Relaxed structures from a DFT study of Ta on Si's site at the threading edge (a-type) dislocation in SiC (P63mc)

They can include metastable forms and reference structures, such as a clean host or a free molecule. Learned potentials proposed many of the starting structures, and made any amorphous part.

The defect in the perfect supercell (C240Si239Ta, charge +1), relaxed in r2SCAN:
480
Lattice="15.3883 -15.992 0 15.3883 15.992 0 0 0 10.0766" pbc="T T T"
Si 13.825 -13.272 0.004
Si 16.951 -13.272 0.004
Si 12.301 -10.64 0
Si 18.476 -10.64 0
Si 3.137 -0.006 0.004
Si 6.179 -0.002 0
Si 24.597 -0.002 0
Si 27.64 -0.006 0.004
Si 4.63 2.673 0
Si 26.146 2.673 0
Si 12.297 10.641 0
Si 15.388 10.645 -0.001
Si 18.479 10.641 0
Si 13.814 13.278 0.004
Si 16.962 13.278 0.004
C 13.846 -13.32 1.889
C 16.93 -13.32 1.889
C 12.308 -10.655 1.888
C 15.388 -10.656 1.887
C 18.469 -10.655 1.888
C 7.695 -7.996 1.887
C 10.771 -7.993 1.887
C 13.849 -7.993 1.887
C 16.927 -7.993 1.887
C 20.006 -7.993 1.887
C 6.158 -5.333 1.887
C 9.234 -5.33 1.887
C 12.311 -5.329 1.887
C 15.388 -5.329 1.887
C 18.466 -5.329 1.887
C 21.543 -5.33 1.887
C 24.619 -5.333 1.887
C 4.621 -2.668 1.886
C 7.697 -2.666 1.887
C 10.773 -2.665 1.887
C 13.85 -2.664 1.887
C 16.927 -2.664 1.887
C 20.003 -2.665 1.887
C 23.079 -2.666 1.887
C 26.156 -2.668 1.887
C 3.085 -0.001 1.889
C 6.162 -0.001 1.887
C 9.237 0 1.887
C 12.312 0 1.887
C 15.388 0 1.887
C 18.464 0 1.887
C 21.54 0 1.887
C 24.614 -0.001 1.888
C 27.692 -0.001 1.89
C 4.62 2.667 1.887
C 7.696 2.665 1.887
C 10.773 2.665 1.887
C 13.85 2.665 1.887
C 16.927 2.665 1.887
C 20.004 2.665 1.887
C 23.08 2.665 1.887
C 26.157 2.667 1.887
C 6.157 5.332 1.887
C 9.233 5.329 1.887
C 12.311 5.329 1.887
C 15.388 5.329 1.887
C 18.466 5.329 1.887
C 21.544 5.33 1.887
C 24.62 5.332 1.887
C 7.694 7.996 1.887
C 10.77 7.993 1.887
C 13.849 7.993 1.887
C 16.928 7.993 1.887
C 20.007 7.993 1.887
C 12.307 10.655 1.888
C 15.388 10.657 1.887
C 18.47 10.655 1.887
C 13.845 13.32 1.889
C 16.931 13.32 1.889
C 0 0 1.972
Si 15.388 -14.183 2.54
Si 13.846 -11.533 2.52
Si 16.931 -11.534 2.52
Si 9.233 -8.882 2.519
Si 12.309 -8.876 2.519
Si 15.388 -8.875 2.519
Si 18.468 -8.876 2.519
Si 21.544 -8.882 2.518
Si 7.697 -6.22 2.518
Si 10.773 -6.216 2.519
Si 13.85 -6.214 2.518
Si 16.927 -6.214 2.518
Si 20.004 -6.216 2.519
Si 23.079 -6.22 2.518
Si 6.163 -3.558 2.518
Si 9.237 -3.554 2.518
Si 12.312 -3.552 2.518
Si 15.388 -3.551 2.518
Si 18.464 -3.552 2.518
Si 21.539 -3.554 2.518
Si 24.613 -3.558 2.518
Si 1.567 -0.905 2.54
Si 4.633 -0.893 2.52
Si 7.703 -0.89 2.519
Si 10.776 -0.889 2.519
Si 13.851 -0.888 2.518
Si 16.926 -0.888 2.518
Si 20.001 -0.889 2.519
Si 23.074 -0.89 2.519
Si 26.144 -0.893 2.52
Si 29.21 -0.905 2.54
Si 3.087 1.782 2.52
Si 6.162 1.777 2.519
Si 9.237 1.776 2.518
Si 12.312 1.776 2.518
Si 15.388 1.776 2.518
Si 18.464 1.776 2.518
Si 21.54 1.776 2.518
Si 24.615 1.777 2.519
Si 27.69 1.782 2.52
Si 4.62 4.447 2.519
Si 7.696 4.443 2.518
Si 10.773 4.441 2.518
Si 13.85 4.44 2.518
Si 16.927 4.44 2.518
Si 20.004 4.441 2.518
Si 23.08 4.443 2.519
Si 26.156 4.447 2.519
Si 9.231 7.105 2.519
Si 12.309 7.104 2.518
Si 15.388 7.103 2.518
Si 18.467 7.104 2.518
Si 21.545 7.105 2.519
Si 10.766 9.767 2.519
Si 13.847 9.766 2.519
Si 16.93 9.766 2.519
Si 20.011 9.767 2.519
Si 12.299 12.426 2.52
Si 15.388 12.427 2.52
Si 18.478 12.426 2.52
C 15.388 -14.208 4.428
C 13.848 -11.543 4.412
C 16.928 -11.543 4.412
C 9.234 -8.884 4.413
C 12.31 -8.88 4.413
C 15.388 -8.88 4.413
C 18.466 -8.88 4.413
C 21.543 -8.884 4.413
C 7.696 -6.22 4.413
C 10.773 -6.217 4.413
C 13.85 -6.217 4.413
C 16.927 -6.217 4.413
C 20.004 -6.217 4.413
C 23.08 -6.22 4.413
C 6.159 -3.556 4.413
C 9.235 -3.554 4.413
C 12.312 -3.553 4.413
C 15.388 -3.553 4.413
C 18.465 -3.553 4.413
C 21.541 -3.554 4.413
C 24.618 -3.556 4.413
C 1.545 -0.893 4.428
C 4.623 -0.891 4.412
C 7.698 -0.889 4.413
C 10.774 -0.889 4.413
C 13.85 -0.888 4.413
C 16.926 -0.888 4.413
C 20.003 -0.889 4.413
C 23.078 -0.889 4.413
C 26.153 -0.891 4.412
C 29.231 -0.893 4.429
C 3.079 1.778 4.412
C 6.157 1.777 4.413
C 9.234 1.776 4.413
C 12.311 1.777 4.413
C 15.388 1.777 4.413
C 18.465 1.777 4.413
C 21.542 1.776 4.413
C 24.62 1.777 4.413
C 27.698 1.778 4.413
C 4.617 4.444 4.413
C 7.694 4.442 4.413
C 10.772 4.442 4.413
C 13.849 4.441 4.413
C 16.927 4.442 4.413
C 20.005 4.442 4.413
C 23.082 4.442 4.413
C 26.16 4.444 4.413
C 9.231 7.106 4.413
C 12.31 7.106 4.413
C 15.388 7.106 4.413
C 18.467 7.106 4.413
C 21.545 7.106 4.413
C 10.769 9.77 4.413
C 13.848 9.771 4.413
C 16.928 9.771 4.413
C 20.008 9.77 4.413
C 12.305 12.433 4.412
C 15.388 12.436 4.412
C 18.472 12.433 4.412
Si 13.842 -13.314 5.033
Si 16.935 -13.314 5.033
Si 12.306 -10.653 5.036
Si 15.388 -10.652 5.036
Si 18.47 -10.654 5.036
Si 7.694 -7.996 5.037
Si 10.771 -7.992 5.037
Si 13.849 -7.99 5.037
Si 16.928 -7.99 5.037
Si 20.006 -7.992 5.037
Si 6.159 -5.334 5.037
Si 9.235 -5.33 5.037
Si 12.311 -5.328 5.037
Si 15.388 -5.327 5.037
Si 18.465 -5.328 5.037
Si 21.542 -5.33 5.037
Si 24.618 -5.334 5.037
Si 4.624 -2.67 5.036
Si 7.699 -2.666 5.037
Si 10.774 -2.665 5.037
Si 13.85 -2.664 5.037
Si 16.926 -2.664 5.037
Si 20.002 -2.665 5.037
Si 23.077 -2.666 5.037
Si 26.152 -2.67 5.036
Si 0 0 5.04
Si 3.093 0 5.033
Si 6.165 0 5.036
Si 9.238 0 5.037
Si 12.313 0 5.037
Si 15.388 0 5.037
Si 18.464 0 5.037
Si 21.538 0 5.037
Si 24.612 0 5.036
Si 27.684 0 5.033
Si 4.623 2.669 5.036
Si 7.698 2.666 5.037
Si 10.774 2.665 5.037
Si 13.85 2.664 5.037
Si 16.926 2.664 5.037
Si 20.003 2.665 5.037
Si 23.078 2.666 5.037
Si 26.154 2.669 5.036
Si 6.158 5.333 5.037
Si 9.234 5.33 5.037
Si 12.311 5.328 5.037
Si 15.388 5.328 5.037
Si 18.466 5.328 5.037
Si 21.543 5.33 5.037
Si 24.618 5.333 5.037
Si 7.694 7.996 5.037
Si 10.77 7.992 5.037
Si 13.849 7.991 5.037
Si 16.928 7.991 5.037
Si 20.007 7.992 5.037
Si 12.306 10.653 5.036
Si 15.388 10.653 5.036
Si 18.47 10.653 5.036
Si 13.842 13.313 5.033
Si 16.935 13.313 5.033
C 13.845 -13.313 6.919
C 16.932 -13.313 6.919
C 12.308 -10.655 6.924
C 15.388 -10.657 6.925
C 18.468 -10.655 6.924
C 7.695 -7.996 6.925
C 10.771 -7.993 6.925
C 13.849 -7.993 6.925
C 16.927 -7.993 6.925
C 20.005 -7.993 6.925
C 6.158 -5.332 6.925
C 9.234 -5.33 6.925
C 12.311 -5.329 6.925
C 15.388 -5.329 6.925
C 18.465 -5.329 6.925
C 21.543 -5.33 6.925
C 24.619 -5.332 6.925
C 4.62 -2.668 6.925
C 7.697 -2.666 6.925
C 10.773 -2.665 6.925
C 13.85 -2.665 6.925
C 16.927 -2.665 6.925
C 20.003 -2.665 6.925
C 23.08 -2.666 6.925
C 26.156 -2.668 6.925
C 3.092 -0.003 6.919
C 6.162 -0.001 6.924
C 9.237 -0.001 6.925
C 12.312 0 6.925
C 15.388 0 6.925
C 18.464 0 6.925
C 21.54 -0.001 6.925
C 24.615 -0.001 6.924
C 27.685 -0.003 6.919
C 4.619 2.667 6.927
C 7.696 2.665 6.925
C 10.773 2.665 6.925
C 13.85 2.665 6.925
C 16.927 2.665 6.925
C 20.004 2.665 6.925
C 23.08 2.665 6.925
C 26.157 2.667 6.927
C 6.156 5.332 6.925
C 9.233 5.33 6.925
C 12.31 5.329 6.925
C 15.388 5.329 6.925
C 18.466 5.329 6.925
C 21.544 5.33 6.925
C 24.62 5.332 6.925
C 7.694 7.996 6.925
C 10.77 7.993 6.925
C 13.849 7.993 6.925
C 16.928 7.993 6.925
C 20.007 7.993 6.925
C 12.306 10.655 6.924
C 15.388 10.657 6.927
C 18.47 10.655 6.924
C 13.84 13.315 6.919
C 16.937 13.315 6.919
C 0 0 6.961
Si 1.576 0.91 7.52
Si 29.201 0.91 7.52
Si 15.388 14.172 7.52
Si 12.3 -12.425 7.555
Si 15.388 -12.428 7.551
Si 18.477 -12.425 7.555
Si 10.767 -9.766 7.556
Si 13.847 -9.765 7.556
Si 16.929 -9.765 7.556
Si 20.009 -9.766 7.556
Si 9.232 -7.105 7.556
Si 12.31 -7.103 7.556
Si 15.388 -7.103 7.556
Si 18.467 -7.103 7.556
Si 21.544 -7.105 7.556
Si 4.621 -4.448 7.556
Si 7.697 -4.443 7.556
Si 10.773 -4.441 7.557
Si 13.85 -4.44 7.557
Si 16.927 -4.44 7.557
Si 20.003 -4.441 7.557
Si 23.079 -4.443 7.556
Si 26.155 -4.448 7.556
Si 3.087 -1.782 7.551
Si 6.163 -1.778 7.556
Si 9.237 -1.777 7.556
Si 12.313 -1.776 7.557
Si 15.388 -1.776 7.557
Si 18.464 -1.776 7.557
Si 21.539 -1.777 7.556
Si 24.614 -1.778 7.556
Si 27.69 -1.782 7.551
Si 4.633 0.891 7.555
Si 7.703 0.889 7.556
Si 10.776 0.888 7.556
Si 13.851 0.888 7.556
Si 16.926 0.888 7.557
Si 20.001 0.888 7.556
Si 23.074 0.889 7.556
Si 26.143 0.891 7.555
Si 6.162 3.557 7.556
Si 9.236 3.554 7.556
Si 12.312 3.552 7.556
Si 15.388 3.552 7.556
Si 18.465 3.552 7.556
Si 21.54 3.554 7.556
Si 24.614 3.557 7.556
Si 7.697 6.22 7.556
Si 10.772 6.216 7.556
Si 13.849 6.215 7.556
Si 16.927 6.215 7.556
Si 20.005 6.216 7.556
Si 23.08 6.22 7.556
Si 9.232 8.882 7.556
Si 12.308 8.876 7.556
Si 15.388 8.876 7.556
Si 18.469 8.876 7.556
Si 21.545 8.882 7.556
Si 13.844 11.533 7.555
Si 16.933 11.533 7.555
C 15.388 -12.432 9.449
C 3.083 -1.78 9.449
C 27.694 -1.78 9.449
C 1.666 0.962 9.407
C 29.111 0.961 9.408
C 15.388 14.069 9.407
C 12.293 -12.413 9.451
C 18.484 -12.413 9.451
C 10.765 -9.764 9.451
C 13.847 -9.767 9.451
C 16.929 -9.767 9.451
C 20.012 -9.764 9.45
C 9.231 -7.105 9.451
C 12.31 -7.105 9.451
C 15.388 -7.104 9.451
C 18.467 -7.105 9.451
C 21.545 -7.105 9.451
C 4.62 -4.447 9.451
C 7.696 -4.442 9.451
C 10.772 -4.441 9.451
C 13.85 -4.441 9.451
C 16.927 -4.441 9.451
C 20.004 -4.441 9.451
C 23.081 -4.442 9.451
C 26.157 -4.447 9.451
C 6.161 -1.778 9.451
C 9.236 -1.777 9.451
C 12.312 -1.776 9.451
C 15.388 -1.776 9.451
C 18.465 -1.776 9.451
C 21.541 -1.777 9.451
C 24.616 -1.778 9.451
C 4.647 0.892 9.451
C 7.706 0.889 9.45
C 10.776 0.888 9.451
C 13.851 0.888 9.451
C 16.926 0.888 9.451
C 20 0.888 9.451
C 23.071 0.889 9.45
C 26.13 0.892 9.451
C 6.162 3.557 9.451
C 9.236 3.553 9.451
C 12.312 3.552 9.451
C 15.388 3.552 9.451
C 18.465 3.552 9.451
C 21.541 3.553 9.451
C 24.615 3.557 9.451
C 7.696 6.22 9.451
C 10.771 6.215 9.451
C 13.849 6.215 9.451
C 16.927 6.215 9.451
C 20.005 6.215 9.451
C 23.08 6.22 9.451
C 9.232 8.883 9.451
C 12.306 8.873 9.45
C 15.388 8.876 9.451
C 18.47 8.873 9.45
C 21.544 8.883 9.451
C 13.837 11.521 9.451
C 16.94 11.521 9.451
Ta 0 0 10.017
Si 15.388 -10.644 10.075
Si 7.695 -7.996 10.075
Si 10.769 -7.988 10.075
Si 13.849 -7.988 10.075
Si 16.928 -7.988 10.075
Si 20.008 -7.988 10.075
Si 6.161 -5.335 10.075
Si 9.235 -5.329 10.075
Si 12.312 -5.327 10.075
Si 15.388 -5.326 10.075
Si 18.465 -5.327 10.075
Si 21.541 -5.329 10.075
Si 24.615 -5.335 10.075
Si 4.631 -2.674 10.075
Si 7.701 -2.667 10.075
Si 10.775 -2.665 10.075
Si 13.85 -2.664 10.075
Si 16.926 -2.664 10.075
Si 20.001 -2.665 10.075
Si 23.075 -2.667 10.075
Si 26.145 -2.674 10.075
Si 9.242 -0.001 10.075
Si 12.314 0 10.075
Si 15.388 0 10.075
Si 18.462 0 10.075
Si 21.534 -0.001 10.075
Si 7.701 2.666 10.075
Si 10.775 2.664 10.075
Si 13.85 2.664 10.075
Si 16.926 2.664 10.075
Si 20.002 2.664 10.075
Si 23.075 2.666 10.075
Si 6.16 5.335 10.075
Si 9.234 5.329 10.075
Si 12.311 5.327 10.075
Si 15.388 5.327 10.075
Si 18.466 5.327 10.075
Si 21.543 5.329 10.075
Si 24.617 5.335 10.075
Si 7.694 7.996 10.075
Si 10.768 7.988 10.075
Si 13.848 7.988 10.075
Si 16.929 7.988 10.075
Si 20.009 7.989 10.075

The defect in the perfect supercell (C240Si239Ta, charge +1), relaxed in r2SCAN:
480
Lattice="15.3883 -15.992 0 15.3883 15.992 0 0 0 10.0766" pbc="T T T"
Si 13.84 -13.322 0.001
Si 16.927 -13.285 0.029
Si 12.306 -10.657 0
Si 15.383 -10.645 0
Si 18.471 -10.645 0.001
Si 13.847 -7.989 -0.001
Si 20.007 -7.989 -0.001
Si 6.16 -5.337 -0.001
Si 4.628 -2.679 0.001
Si 3.115 -0.022 0.028
Si 6.172 -0.005 0
Si 9.241 -0.001 -0.001
Si 27.682 -0.005 0
Si 30.739 -0.022 0.028
Si 4.626 2.67 0.002
Si 7.701 2.666 0
Si 26.153 2.666 0
Si 6.16 5.335 0
Si 9.235 5.331 -0.001
Si 24.619 5.331 -0.001
Si 16.927 7.992 -0.001
Si 20.006 7.992 -0.001
Si 12.305 10.655 -0.001
Si 15.386 10.654 0
Si 18.468 10.654 0
Si 13.837 13.314 0
Si 16.927 13.315 0.002
C 13.846 -13.326 1.888
C 16.927 -13.316 1.904
C 12.309 -10.66 1.888
C 15.385 -10.655 1.887
C 18.469 -10.655 1.887
C 7.695 -7.998 1.887
C 10.772 -7.996 1.887
C 13.848 -7.992 1.887
C 16.927 -7.992 1.887
C 20.006 -7.993 1.887
C 6.158 -5.334 1.887
C 9.235 -5.332 1.887
C 12.311 -5.329 1.887
C 15.388 -5.328 1.887
C 18.466 -5.328 1.887
C 21.543 -5.329 1.887
C 24.62 -5.332 1.887
C 4.621 -2.672 1.887
C 7.697 -2.667 1.887
C 10.774 -2.665 1.887
C 13.85 -2.664 1.887
C 16.927 -2.664 1.887
C 20.004 -2.664 1.887
C 23.08 -2.665 1.887
C 26.157 -2.667 1.887
C 3.087 -0.007 1.904
C 6.163 -0.001 1.887
C 9.237 0 1.887
C 12.313 0.001 1.887
C 15.389 0.001 1.887
C 18.465 0.001 1.887
C 21.541 0.001 1.887
C 24.617 0 1.887
C 27.691 -0.001 1.886
C 30.766 -0.007 1.904
C 4.619 2.666 1.888
C 7.696 2.665 1.888
C 10.773 2.665 1.887
C 13.85 2.666 1.887
C 16.927 2.666 1.887
C 20.004 2.666 1.887
C 23.081 2.665 1.887
C 26.158 2.665 1.888
C 6.156 5.332 1.888
C 9.233 5.33 1.887
C 12.311 5.33 1.887
C 15.388 5.33 1.887
C 18.466 5.33 1.887
C 21.543 5.33 1.887
C 24.621 5.33 1.887
C 7.694 7.996 1.887
C 10.771 7.994 1.887
C 13.849 7.994 1.887
C 16.927 7.995 1.887
C 20.005 7.994 1.887
C 12.308 10.658 1.887
C 15.387 10.659 1.888
C 18.467 10.659 1.888
C 13.845 13.32 1.886
C 16.927 13.323 1.888
Si 15.38 -14.211 2.516
Si 13.846 -11.544 2.518
Si 16.927 -11.528 2.516
Si 9.233 -8.885 2.518
Si 12.309 -8.881 2.518
Si 15.386 -8.874 2.518
Si 18.468 -8.875 2.518
Si 21.545 -8.881 2.518
Si 7.698 -6.222 2.518
Si 10.774 -6.219 2.518
Si 13.849 -6.214 2.518
Si 16.927 -6.213 2.518
Si 20.005 -6.214 2.518
Si 23.081 -6.219 2.518
Si 6.163 -3.561 2.518
Si 9.238 -3.556 2.518
Si 12.313 -3.552 2.518
Si 15.389 -3.551 2.518
Si 18.465 -3.551 2.518
Si 21.541 -3.552 2.518
Si 24.616 -3.556 2.518
Si 1.538 -0.899 2.517
Si 4.636 -0.9 2.516
Si 7.705 -0.892 2.518
Si 10.777 -0.889 2.518
Si 13.852 -0.887 2.518
Si 16.927 -0.887 2.518
Si 20.002 -0.887 2.518
Si 23.077 -0.889 2.518
Si 26.149 -0.892 2.518
Si 29.218 -0.9 2.515
Si 3.085 1.781 2.516
Si 6.162 1.776 2.518
Si 9.238 1.777 2.518
Si 12.313 1.777 2.518
Si 15.389 1.777 2.518
Si 18.465 1.777 2.518
Si 21.541 1.777 2.518
Si 24.616 1.776 2.518
Si 27.691 1.776 2.518
Si 4.62 4.448 2.518
Si 7.697 4.443 2.519
Si 10.774 4.442 2.518
Si 13.85 4.442 2.518
Si 16.927 4.441 2.518
Si 20.004 4.442 2.518
Si 23.081 4.442 2.518
Si 26.157 4.443 2.519
Si 9.233 7.107 2.518
Si 12.31 7.106 2.518
Si 15.388 7.105 2.518
Si 18.466 7.105 2.518
Si 21.544 7.106 2.518
Si 10.768 9.769 2.518
Si 13.847 9.768 2.518
Si 16.927 9.768 2.519
Si 20.007 9.768 2.519
Si 12.302 12.431 2.518
Si 15.385 12.431 2.518
Si 18.469 12.431 2.518
C 15.386 -14.215 4.413
C 13.849 -11.548 4.414
C 16.927 -11.529 4.404
C 9.234 -8.885 4.413
C 12.311 -8.883 4.413
C 15.387 -8.877 4.412
C 18.467 -8.877 4.412
C 21.543 -8.883 4.413
C 7.697 -6.222 4.412
C 10.773 -6.219 4.413
C 13.85 -6.216 4.412
C 16.927 -6.215 4.412
C 20.005 -6.216 4.412
C 23.081 -6.219 4.412
C 6.161 -3.559 4.412
C 9.237 -3.555 4.412
C 12.312 -3.553 4.412
C 15.389 -3.552 4.412
C 18.465 -3.552 4.412
C 21.542 -3.553 4.412
C 24.617 -3.556 4.412
C 1.539 -0.892 4.413
C 4.635 -0.9 4.403
C 7.702 -0.891 4.412
C 10.776 -0.889 4.412
C 13.851 -0.888 4.412
C 16.927 -0.887 4.412
C 20.003 -0.888 4.412
C 23.078 -0.889 4.412
C 26.152 -0.891 4.412
C 29.219 -0.9 4.403
C 3.08 1.777 4.413
C 6.157 1.775 4.414
C 9.235 1.776 4.413
C 12.312 1.777 4.413
C 15.389 1.777 4.412
C 18.465 1.777 4.412
C 21.542 1.777 4.413
C 24.619 1.776 4.413
C 27.697 1.775 4.414
C 4.616 4.444 4.414
C 7.694 4.442 4.413
C 10.772 4.442 4.413
C 13.85 4.442 4.413
C 16.927 4.442 4.413
C 20.005 4.442 4.413
C 23.082 4.442 4.413
C 26.16 4.442 4.413
C 9.232 7.107 4.413
C 12.31 7.107 4.413
C 15.388 7.107 4.413
C 18.466 7.107 4.413
C 21.544 7.107 4.413
C 10.768 9.77 4.412
C 13.848 9.771 4.413
C 16.927 9.771 4.413
C 20.006 9.771 4.413
C 12.304 12.433 4.412
C 15.386 12.436 4.414
C 18.468 12.436 4.414
Si 13.84 -13.322 5.035
Si 16.927 -13.302 4.992
Si 12.306 -10.657 5.037
Si 15.382 -10.648 5.034
Si 18.472 -10.648 5.034
Si 7.695 -7.999 5.037
Si 10.771 -7.995 5.037
Si 13.846 -7.989 5.036
Si 16.927 -7.988 5.036
Si 20.008 -7.989 5.036
Si 6.16 -5.338 5.037
Si 9.236 -5.332 5.037
Si 12.311 -5.328 5.037
Si 15.388 -5.326 5.036
Si 18.466 -5.326 5.036
Si 21.543 -5.328 5.036
Si 24.618 -5.332 5.036
Si 4.626 -2.679 5.034
Si 7.701 -2.669 5.036
Si 10.776 -2.665 5.037
Si 13.851 -2.663 5.036
Si 16.927 -2.663 5.036
Si 20.003 -2.663 5.036
Si 23.078 -2.665 5.036
Si 26.153 -2.669 5.036
Si 3.1 -0.014 4.993
Si 6.171 -0.002 5.034
Si 9.241 0 5.036
Si 12.315 0.001 5.037
Si 15.389 0.001 5.037
Si 18.465 0.001 5.036
Si 21.539 0.001 5.036
Si 24.613 -0.001 5.036
Si 27.683 -0.002 5.034
Si 30.754 -0.014 4.993
Si 4.625 2.67 5.036
Si 7.701 2.667 5.037
Si 10.775 2.666 5.037
Si 13.851 2.665 5.037
Si 16.927 2.665 5.037
Si 20.003 2.665 5.037
Si 23.078 2.666 5.037
Si 26.153 2.667 5.037
Si 6.16 5.335 5.037
Si 9.235 5.331 5.037
Si 12.312 5.33 5.037
Si 15.389 5.329 5.037
Si 18.465 5.329 5.037
Si 21.542 5.33 5.037
Si 24.619 5.331 5.037
Si 7.695 7.997 5.037
Si 10.771 7.993 5.037
Si 13.849 7.992 5.037
Si 16.927 7.992 5.037
Si 20.005 7.992 5.037
Si 12.306 10.654 5.036
Si 15.387 10.654 5.037
Si 18.467 10.654 5.037
Si 13.84 13.313 5.034
Si 16.927 13.315 5.035
C 13.844 -13.324 6.928
C 16.927 -13.201 6.885
C 12.308 -10.658 6.926
C 15.378 -10.636 6.924
C 18.476 -10.636 6.924
C 7.696 -7.999 6.925
C 10.772 -7.995 6.925
C 13.846 -7.987 6.925
C 16.927 -7.988 6.925
C 20.008 -7.987 6.925
C 6.162 -5.339 6.925
C 9.236 -5.332 6.925
C 12.311 -5.327 6.925
C 15.388 -5.327 6.925
C 18.466 -5.327 6.925
C 21.543 -5.328 6.925
C 24.619 -5.332 6.925
C 4.633 -2.687 6.925
C 7.701 -2.669 6.925
C 10.775 -2.665 6.925
C 13.851 -2.664 6.925
C 16.927 -2.664 6.925
C 20.003 -2.664 6.925
C 23.079 -2.665 6.925
C 26.153 -2.669 6.925
C 3.187 -0.064 6.885
C 30.667 -0.064 6.885
C 6.182 -0.004 6.925
C 9.243 -0.001 6.925
C 12.315 0 6.925
C 15.389 0.001 6.925
C 18.465 0.001 6.925
C 21.539 0 6.925
C 24.61 -0.001 6.925
C 27.671 -0.004 6.924
C 4.621 2.668 6.929
C 7.699 2.666 6.926
C 10.774 2.665 6.925
C 13.851 2.665 6.925
C 16.927 2.665 6.925
C 20.003 2.665 6.925
C 23.08 2.665 6.925
C 26.155 2.666 6.926
C 6.158 5.334 6.926
C 9.234 5.33 6.925
C 12.311 5.33 6.925
C 15.388 5.33 6.925
C 18.466 5.33 6.925
C 21.543 5.33 6.925
C 24.62 5.33 6.925
C 7.694 7.997 6.925
C 10.77 7.993 6.925
C 13.848 7.993 6.926
C 16.927 7.993 6.926
C 20.006 7.993 6.926
C 12.304 10.653 6.925
C 15.386 10.656 6.926
C 18.468 10.656 6.926
C 13.832 13.305 6.924
C 16.927 13.32 6.928
Si 12.297 -12.431 7.558
Si 15.358 -12.393 7.561
Si 18.496 -12.393 7.561
Si 10.766 -9.77 7.557
Si 13.838 -9.755 7.557
Si 16.927 -9.757 7.558
Si 20.017 -9.755 7.558
Si 9.233 -7.108 7.557
Si 12.307 -7.101 7.557
Si 15.386 -7.1 7.556
Si 18.468 -7.1 7.556
Si 21.547 -7.101 7.557
Si 4.626 -4.462 7.558
Si 7.699 -4.447 7.557
Si 10.773 -4.441 7.556
Si 13.85 -4.439 7.556
Si 16.927 -4.438 7.556
Si 20.004 -4.439 7.556
Si 23.081 -4.441 7.556
Si 26.155 -4.447 7.556
Si 3.102 -1.827 7.561
Si 6.169 -1.785 7.558
Si 9.24 -1.778 7.557
Si 12.314 -1.776 7.556
Si 15.389 -1.775 7.556
Si 18.465 -1.775 7.556
Si 21.54 -1.776 7.556
Si 24.614 -1.778 7.556
Si 27.685 -1.785 7.558
Ta 1.539 0.888 7.555
Si 4.671 0.891 7.562
Si 7.716 0.89 7.558
Si 10.78 0.889 7.557
Si 13.853 0.889 7.556
Si 16.927 0.889 7.556
Si 20.001 0.889 7.556
Si 23.073 0.889 7.556
Si 26.138 0.89 7.557
Si 29.183 0.891 7.561
Si 6.169 3.561 7.558
Si 9.239 3.555 7.557
Si 12.314 3.554 7.557
Si 15.389 3.553 7.557
Si 18.465 3.553 7.556
Si 21.54 3.554 7.557
Si 24.614 3.555 7.557
Si 7.699 6.222 7.557
Si 10.773 6.217 7.557
Si 13.85 6.216 7.557
Si 16.927 6.215 7.557
Si 20.004 6.216 7.557
Si 23.081 6.217 7.557
Si 9.233 8.884 7.556
Si 12.308 8.877 7.557
Si 15.388 8.877 7.557
Si 18.466 8.877 7.557
Si 21.546 8.877 7.557
Si 13.84 11.53 7.557
Si 16.927 11.533 7.558
Si 15.364 14.165 7.561
C 12.307 -12.437 9.452
C 15.385 -12.431 9.454
C 18.469 -12.431 9.454
C 10.77 -9.772 9.451
C 13.845 -9.768 9.451
C 16.927 -9.769 9.452
C 20.009 -9.768 9.451
C 9.233 -7.108 9.451
C 12.309 -7.105 9.451
C 15.387 -7.105 9.451
C 18.467 -7.105 9.451
C 21.545 -7.105 9.451
C 4.619 -4.449 9.451
C 7.696 -4.444 9.451
C 10.772 -4.442 9.451
C 13.849 -4.441 9.451
C 16.927 -4.44 9.451
C 20.005 -4.441 9.451
C 23.082 -4.442 9.451
C 26.158 -4.444 9.451
C 3.082 -1.784 9.454
C 6.159 -1.78 9.452
C 9.235 -1.777 9.451
C 12.312 -1.776 9.451
C 15.389 -1.776 9.451
C 18.465 -1.776 9.451
C 21.542 -1.776 9.451
C 24.619 -1.777 9.451
C 27.695 -1.78 9.451
C 4.624 0.887 9.454
C 7.701 0.889 9.451
C 10.775 0.889 9.451
C 13.851 0.889 9.451
C 16.927 0.889 9.451
C 20.003 0.889 9.451
C 23.079 0.889 9.451
C 26.153 0.889 9.451
C 29.23 0.887 9.454
C 6.159 3.555 9.452
C 9.235 3.554 9.451
C 12.312 3.554 9.451
C 15.389 3.554 9.451
C 18.465 3.554 9.451
C 21.542 3.554 9.451
C 24.619 3.554 9.451
C 7.696 6.22 9.451
C 10.772 6.218 9.451
C 13.85 6.218 9.451
C 16.927 6.218 9.451
C 20.004 6.218 9.451
C 23.082 6.218 9.451
C 9.233 8.884 9.451
C 12.309 8.881 9.451
C 15.388 8.881 9.451
C 18.466 8.881 9.451
C 21.545 8.881 9.451
C 13.847 11.543 9.451
C 16.927 11.545 9.452
C 15.383 14.208 9.454
C 1.539 0.888 9.564
Si 7.695 -7.998 10.075
Si 10.771 -7.994 10.075
Si 16.927 -7.987 10.075
Si 9.236 -5.332 10.075
Si 12.311 -5.328 10.075
Si 15.388 -5.326 10.075
Si 18.466 -5.326 10.075
Si 21.543 -5.328 10.075
Si 24.618 -5.332 10.075
Si 7.702 -2.67 10.075
Si 10.776 -2.665 10.075
Si 13.851 -2.664 10.075
Si 16.927 -2.663 10.075
Si 20.003 -2.663 10.075
Si 23.078 -2.665 10.075
Si 26.152 -2.67 10.075
Si 12.315 0 10.075
Si 15.389 0.001 10.075
Si 18.465 0.001 10.075
Si 21.54 0 10.075
Si 24.613 -0.001 10.075
Si 10.776 2.665 10.075
Si 13.851 2.665 10.075
Si 16.927 2.665 10.075
Si 20.003 2.665 10.075
Si 23.078 2.665 10.075
Si 12.312 5.329 10.075
Si 15.389 5.329 10.075
Si 18.466 5.329 10.075
Si 21.543 5.329 10.075
Si 7.695 7.998 10.075
Si 10.771 7.994 10.075
Si 13.848 7.992 10.075
